Relaxed structures from a DFT study of the aqueous equilibrium [NiBr(H2O)5]⁺ + Br⁻ ⇌ [NiBr2(H2O)4] + H2O

They can include metastable forms and fragments. Learned potentials proposed many of the starting structures.

A dissolved species (2 Br, 8 H, 1 Ni and 4 O atoms, triplet), relaxed in B3LYP-D4 in a continuum of water:
15
pbc="F F F"
Ni 0.001 0.001 -0.002
Br 2.12 1.373 -0.384
Br -2.121 -1.372 0.377
O -0.411 1.1 1.757
O 1.108 -1.392 1.141
O 0.409 -1.105 -1.756
O -1.105 1.396 -1.142
H -1.364 1.118 1.946
H -0.142 2.031 1.682
H 1.834 -0.96 1.621
H 0.557 -1.809 1.824
H 1.362 -1.131 -1.943
H 0.134 -2.033 -1.672
H -0.552 1.816 -1.822
H -1.83 0.966 -1.626

A dissolved species (2 Br, 6 H, 1 Ni and 3 O atoms, triplet), relaxed in B3LYP-D4 in a continuum of water:
12
pbc="F F F"
Ni -0.502 0.099 0.194
Br -0.434 2.58 0.047
Br -1.222 -2.223 0.689
O -1.678 0.07 -1.525
O 1.263 -0.306 -0.789
O 0.32 0.222 2.106
H 1.695 -1.125 -0.494
H -1.432 0.751 -2.173
H 0.733 -0.601 2.416
H -1.663 -0.776 -2.004
H 0.992 0.916 2.207
H 1.928 0.393 -0.672

A dissolved species (2 Br, 8 H, 1 Ni and 4 O atoms, triplet), relaxed in B3LYP-D4 in a continuum of water:
15
pbc="F F F"
Ni 0.088 0.07 0.025
Br 0.683 -1.62 1.85
Br -0.533 1.733 -1.811
O -1.099 1.146 1.404
O -1.552 -1.148 -0.529
O 1.325 -0.982 -1.33
O 1.73 1.279 0.577
H -2.303 -0.629 -0.861
H 2.079 1.767 -0.187
H -1.845 1.595 0.972
H 0.969 -0.96 -2.233
H -1.497 0.57 2.077
H -1.894 -1.648 0.231
H 2.474 0.75 0.909
H 1.374 -1.923 -1.093

A dissolved species (2 Br, 8 H, 1 Ni and 4 O atoms, triplet), relaxed in B3LYP-D4 in a continuum of water:
15
pbc="F F F"
Ni -0.129 0.022 -0.319
Br -2.513 -0.435 -1.106
Br 1.004 0.662 -2.512
O 0.428 -2.001 -0.578
O 1.743 0.39 0.635
O -0.621 2.033 0.111
O -0.787 -0.525 1.637
H -0.367 -2.541 -0.722
H -0.719 0.209 2.27
H 2.389 0.582 -0.066
H -1.561 2.164 -0.101
H -1.739 -0.713 1.569
H 0.929 -2.073 -1.409
H 2.089 -0.398 1.087
H -0.146 2.624 -0.497

A dissolved species with 12 outer waters (2 Br, 32 H, 1 Ni and 16 O atoms, triplet), relaxed in B3LYP-D4 in a continuum of water:
51
pbc="F F F"
Ni 0.279 -0.052 0.798
Br -2.025 -0.644 -0.326
Br 1.296 0.843 -1.459
O 1.08 -1.975 0.436
O 2.006 0.529 1.875
O -0.532 1.793 1.38
O -0.321 -0.894 2.64
H 0.506 -2.667 0.848
H -1.056 -0.391 3.058
H 2.555 1.221 1.442
H -1.241 2.113 0.763
H -0.602 -1.831 2.545
H 1.199 -2.22 -0.52
H 2.604 -0.248 1.989
H 0.118 2.546 1.402
O 0.214 5.624 -3.542
H 1.142 5.811 -3.754
H -0.155 5.268 -4.366
O -2.357 2.761 -0.399
H -2.492 1.919 -0.868
H -1.65 3.233 -0.901
O -2.33 -5.064 -1.752
H -3.106 -5.324 -2.271
H -1.964 -4.273 -2.216
O -1.221 -2.742 -2.774
H -1.528 -2.431 -3.64
H -1.509 -2.053 -2.133
O -1.991 1.052 3.607
H -2.925 1.04 3.352
H -1.529 1.499 2.86
O 1.063 3.975 1.159
H 0.702 4.145 0.26
H 1.958 3.614 0.99
O -0.079 3.908 -1.407
H 0.379 3.069 -1.619
H 0.045 4.495 -2.191
O 3.356 -1.867 1.96
H 2.628 -2.079 1.329
H 4.166 -1.886 1.429
O -2.955 -3.786 0.612
H -2.902 -2.848 0.34
H -2.783 -4.288 -0.222
O -0.604 -3.526 1.909
H -1.472 -3.751 1.478
H -0.34 -4.297 2.432
O 3.358 2.507 0.487
H 3.069 2.13 -0.369
H 4.321 2.604 0.43
O 1.468 -2.449 -2.199
H 1.607 -1.498 -2.368
H 0.548 -2.612 -2.514
